Cs2SnCl4Br2 (I4/mmm), I substituting for Cl, 1 in 16; DD-PBE0; calculated max. energy gap near E_F: 4.526 eV; calculated energy separation between the highest filled and lowest empty states: 4.526 eV
Np (P4/nmm), (100) surface, 11.4 Å film; WC; electronic DOS in a window of about ±0.2 eV centered on the Fermi energy: 2.847 states/eV per atom
La7RuPt4 (Cm), neutral antisite Pt on the La sublattice (PtLa) (site 6 of 7), 36 atoms per supercell; hybrid DFT (HSE06); electronic DOS in a window of about ±0.4 eV centered on the Fermi energy: 0.554 states/eV per atom
BaRu4Sb12 (Im-3); DFT (PBEsol); unit cell dimension a: 9.305 angstrom; vs measured: a = 9.315 Å (filled skutterudite)
Cs2PdH4 (P4_2/mnm), (100)-oriented surface, d_slab = 6.1 Å; hybrid DFT (HSE06); calculated bandgap: 4.02 eV
CuAu-ordered CuInS2, substitutional Sb on the In site (SbIn), 1 out of 8; DFT (r2SCAN); unit cell dimension a: 3.953 angstrom; lattice parameter c: 5.504 angstrom; average distance from the dopant site to its 4 nearest neighbors: 2.653 angstrom; relative change in volume per atom: 1.343 %
Cs2InBr4Cl (I4mm); DFT (r2SCAN); compression modulus: 10 GPa
Hf8Ni6CuAu (Cm); OFR2 (remark: doubtful: it includes the strain energy of another functional's geometry); ΔE_mix vs. Pm Hf4Ni3Au and Pm Hf4Ni3Cu: -0.697 meV/atom
MnFe9Co2 (P4/mmm), neutral Fe vacancy (site 4 of 4), 24-atom cell; DFT (r2SCAN); electronic DOS in a window of about ±0.4 eV centered on the Fermi energy: 0.712 states/eV per atom; spin polarization P close to the Fermi level: -61.87 %; total magnetic moment per cell: 60.21 μ_B; max. atomic spin moment m_s: 3.362 μ_B
NbTi5C6 (P2/m), neutral antisite Nb on the Ti sublattice (NbTi) (site 2 of 3), 24 atoms per supercell; TM; electronic DOS in a window of about ±0.4 eV centered on the Fermi energy: 0.246 states/eV per atom
ScAgAs2 (P4/nmm); DFT (PBEsol); lowest zone-center optical phonon frequency (negative if imaginary): 57.80 cm⁻¹
Hg4S2SeTe (Amm2); PET-OMat-S (machine-learned potential); Hill shear modulus: 13.29 GPa; Hill-averaged Young's modulus: 36.08 GPa; highest zone-center phonon frequency of the computed cell: 225.4 cm⁻¹; Voigt-Reuss-Hill Poisson ratio ν_VRH: 0.357; v_L (polycrystal): 2.853 km s⁻¹; transverse sound velocity v_t of the polycrystalline aggregate: 1.346 km s⁻¹